r²SCAN with half a core hole predicts that an O atom (neighbours Ga at 1.88 Å (which has 4 O), Ga at 1.90 Å (4 O), Zn at 2.04 Å (4 O), In at 2.29 Å (5 O)) in amorphous In-Ga-Zn-O (In:Ga:Zn = 2:1:2) (melt-quench model no. 5, without defects, 1 eV smearing, energy calibration from the experimental ZnO peak position) (remark: not checked against measurements; a learned potential made the glass) has a σ_peak (O K-edge absorption, 1st of 2 peaks) of 1.05 Mb and an oxygen K-edge photoabsorption cross section at peak 2 of 2 of 1.21 Mb.

r²SCAN with a full core hole predicts that the mean spectrum of 8 random O atoms in amorphous indium-zinc oxide (2:1 In:Zn) (melt-quench model no. 2, without defects, 1 eV smearing, energy calibration from the experimental ZnO peak position) (remark: not checked against measurements; a learned potential made the glass) has a σ_peak (O K-edge absorption, 1st of 2 peaks) of 0.96 Mb and an oxygen K-edge photoabsorption cross section at peak 2 of 2 of 0.66 Mb.

LAK with a full core hole on r²SCAN geometries gives an O atom (neighbours Ga at 1.87 Å (which has 5 O), Ga at 1.93 Å (5 O), Ga at 1.95 Å (5 O)) in amorphous gallium-zinc oxide (5:1 Ga:Zn) (melt-quench model no. 3, without defects, 1 eV smearing, energy calibration from the experimental ZnO peak position) (remark: not checked against measurements; a learned potential made the glass) a σ_peak (O K-edge absorption, 1st of 2 peaks) of 1.23 Mb and an oxygen K-edge photoabsorption cross section at peak 2 of 2 of 0.65 Mb.

r²SCAN with half a core hole predicts that an O atom (neighbours Ga at 1.96 Å (which has 5 O), In at 2.02 Å (5 O), In at 2.09 Å (6 O)) in amorphous In-Ga-Zn-O (In:Ga:Zn = 3:2:1) (melt-quench model no. 1, without defects, 1 eV smearing, energy calibration from the experimental ZnO peak position) (remark: not checked against measurements; a learned potential made the glass) has a σ_peak (O K-edge absorption, 1st of 3 peaks) of 0.72 Mb, an oxygen K-edge photoabsorption cross section at peak 2 of 3 of 0.81 Mb and a photoabsorption cross-section σ at the 3rd of 3 O K-edge peaks of 0.95 Mb.

r²SCAN with a full core hole predicts that an O atom (of a hydroxyl; neighbours Zn at 1.96 Å (which has 5 O), Ga at 2.10 Å (5 O), Zn at 2.40 Å (5 O); H at 0.973 Å; 0.97 Å from the defect) at interstitial H (charge +1; as a hydroxyl; nearest metals Zn at 2.4 Å, Ga at 2.7 Å, Zn at 2.8 Å, Ga at 2.8 Å and Zn at 2.9 Å) in low-density amorphous InGaZnO4 (5.53 g/cm³) (broadening width 1 eV, energies corrected to reproduce the experimental peak in ZnO) (remark: not checked against measurements; a learned potential made the glass) has a σ_peak (O K-edge absorption, 1st of 3 peaks) of 1.33 Mb, an oxygen K-edge photoabsorption cross section at peak 2 of 3 of 0.99 Mb and a photoabsorption cross-section σ at the 3rd of 3 O K-edge peaks of 0.64 Mb.

LAK with a full core hole on r²SCAN geometries predicts that an O atom (neighbours Ga at 1.89 Å (which has 4 O), Zn at 1.91 Å (3 O), Ga at 2.03 Å (3 O); 2.69 Å from the defect) at an O vacancy (charge 0; the missing O was bonded to 2 Ga and 1 Zn; nearest metals Ga at 1.5 Å, Ga at 1.7 Å, Zn at 2.6 Å, Zn at 3.2 Å and Ga at 3.6 Å) in amorphous gallium-zinc oxide (2:1 Ga:Zn) (broadening width 1 eV, energies corrected to reproduce the experimental peak in ZnO) (remark: not checked against measurements; a learned potential made the glass) has a σ_peak (O K-edge absorption, 1st of 2 peaks) of 1.49 Mb and an oxygen K-edge photoabsorption cross section at peak 2 of 2 of 0.79 Mb.

r²SCAN with half a core hole predicts that an O atom (neighbours Ga at 1.79 Å (which has 4 O), Ga at 1.81 Å (5 O), Zn at 2.03 Å (4 O)) in amorphous gallium-zinc oxide (1:1 Ga:Zn) (melt-quench model no. 3, without defects, 1 eV smearing, energy calibration from the experimental ZnO peak position) (remark: not checked against measurements; a learned potential made the glass) has a σ_peak (O K-edge absorption, 1st of 2 peaks) of 1.18 Mb and an oxygen K-edge photoabsorption cross section at peak 2 of 2 of 0.78 Mb.